Crystal, Space group, System, measured, Functional, Remark, Result
Ru3Co3Ni2, Immm, -, -, PBEsol+DMFT, -, largest paramagnetic-state d-shell local moment at long times 0.545 μB; maximum short-time (τ = 0) d-shell moment 1.579 μB; mass enhancement m*/m 1.638
SrHfO3, P6_3/mmc, -, "SrHfO3 (cubic perovskite, Pm-3m): band gap 6.1 eV", mBJ, -, calculated band-gap energy 5.22 eV
GeSi7, R-3m, under biaxial strain of +2.4% in the (0001) plane, -, r²SCAN, -, a 5.022 Å; cell length c 24.60 Å; ρ_calc 2.497 g cm⁻³; mean nearest-neighbor separation 2.471 Å; minimum first-shell coordination distance d_min of Si 2.458 Å; longest Si–X distance (X = first-shell neighbor) 2.564 Å
FeS2I, C2/m, -, -, PBEsol+DMFT, -, largest paramagnetic-state d-shell local moment at long times 0.596 μB; maximum short-time (τ = 0) d-shell moment 1.667 μB; mass enhancement m*/m 1.559
Ba4Mg4AsP3O2, Amm2, under biaxial strain of -1.5% in the (010) plane, -, r²SCAN, -, calculated band-gap energy 0.59 eV
Mo3Al2, P4/mbm, at p = 10 GPa, -, r²SCAN, -, atomic volume 14.5 Å3/atom
BaLaFeSnO6, Pc, -, -, r²SCAN, not the ground state, net magnetization 0.50 Bohr magnetons per atom
Ba3GeO, Pm-3m, -, -, r²SCAN, -, longitudinal wave velocity of the polycrystalline aggregate 3.840 km/s; isotropic aggregate VS 2.275 km/s; Debye temperature derived from elastic moduli 238.7 K
LaHfPO6, P312, -, -, SCAN, -, calculated minimum vertical band gap 3.842 eV
S, P21/c, +2% biaxial strain in the (010) plane, -, rev-vdW-DF2, doubtful, CBM effective mass 1.71 m_e
LiLa2CuO2S2, P-4m2, -, -, HSE12s, -, CBM effective mass 0.52 m_e
Al4NbC5, I4/m, -, -, SevenNet-l3i5 (machine-learned potential), -, bulk modulus B 209 GPa
Au6InSn, Pmmm, -, -, GGA-PBEsol, -, calculated band-gap energy 0.00 eV
Y3AgO, P4/mbm, -, -, HSE, -, calculated band-gap energy 0.00 eV
SnSe, I4/m, under biaxial strain of +0.8% in the (001) plane, "unstrained SnSe (orthorhombic distorted rock salt): band gap 0.9 eV (300 K, indirect)", HSE, -, calculated band-gap energy 1.74 eV
W2CrSe4Te2, P3m1, -0.75% biaxial strain in the (0001) plane, -, r2SCAN+rVV10, -, atomic volume 22.2 Å3/atom
PdAg2Sn4, C2/m, -, -, PET-OMat-S (machine-learned potential), -, atomic volume 23.2 Å3/atom
LaSH, P-6m2, -, -, LDA (VWN), -, calculated band-gap energy 1.76 eV
Mn2Ru2PdPt5Ni6, Fmm2, -, -, BEEF-vdW, -, "near-Fermi-level density of states (DOS, window half-width ≈ 0.4 eV) 1.092 states/eV per atom; electron spin polarization in an energy window around EF -9.38 %; maximum site-projected spin moment 3.767 μB"
NbCo2B4, Immm, -, -, r²SCAN, -, ρ_calc 7.191 g cm⁻³; mean nearest-neighbor separation 1.930 Å; a 3.033 Å; length of lattice vector b 3.121 Å; cell length c 12.40 Å; average Nb-site bond length (12 nearest neighbors) 2.398 Å
W2Pt4Ni3, C2/m, -2.4% uniaxial strain parallel to [100], -, HISS, -, "near-Fermi-level density of states (DOS, window half-width ≈ 0.2 eV) 0.333 states/eV per atom"
Y2Fe2CGe2, C2/m, -, -, GGA-PBEsol, -, ΔEf -0.70 eV per atom
Sc4Fe2O, I4/mmm, -, -, r²SCAN, -, ρ_calc 4.125 g cm⁻³; mean nearest-neighbor separation 2.356 Å; a 4.212 Å; cell length c 13.96 Å; average Fe-site bond length (9 nearest neighbors) 2.898 Å
In4B2N4AsP, Cm, -, -, HSE, -, calculated band-gap energy 0.43 eV
MnCoNiAu6, Cm, -, -, HSE, doubtful: it includes the strain energy of another functional's geometry, ΔEf -0.15 eV per atom
delafossite AgInO2, R-3m, -2% biaxial strain in the (11-20) plane, -, LDA, -, CBM effective mass 0.31 m_e
PdNi2InSb, P3m1, -, -, WC, -, "near-Fermi-level density of states (DOS, window half-width ≈ 0.2 eV) 0.551 states/eV per atom"
Co7In, Fm-3m, at p = 2.5 GPa, -, MN15-L, -, "near-Fermi-level density of states (DOS, window half-width ≈ 0.2 eV) 1.272 states/eV per atom; electron spin polarization in an energy window around EF -79.15 %; maximum site-projected spin moment 2.015 μB"
Al3Ga4N4P3, Imm2, +4.5% uniaxial strain parallel to [010], -, r2SCAN+rVV10, -, a 3.479 Å; length of lattice vector b 3.634 Å; cell length c 32.76 Å; ρ_calc 4.080 g cm⁻³; mean nearest-neighbor separation 2.088 Å; minimum first-shell coordination distance d_min of P 2.281 Å
HfPtSSe3, Cm, -, -, LAK, -, calculated band-gap energy 0.99 eV
TiSnSSe3, Cm, -, -, rev-vdW-DF2, -, "near-Fermi-level density of states (DOS, window half-width ≈ 0.2 eV) 0.276 states/eV per atom"
CrB3, R-3m, -, -, PET-OMat-S (machine-learned potential), -, atomic volume 7.9 Å3/atom